Crystal & Space group & Theory & Theoretical E$_{gap}$ [eV] & experimental value \\
\hline
ClMgO & C2/m, No. 12 & DD-r2SCANH & 7.28 & - \\
CrB-type scandium monosilicide & - & HSEsol & 0.00 & band gap 0 eV (metallic, no gap) \\